Calculated properties

crystal; symmetry; functional; average distance between Ni and its 4 nearest neighbours [Å]
Ti3Ni2PdGe3; Amm2; r2SCAN meta-GGA; 2.388
Lu2Mn3NiGe4; C222; DFT (PBEsol); 2.362
Cd2Gd2NiPtGe4; C222; DFT (PBEsol); 2.485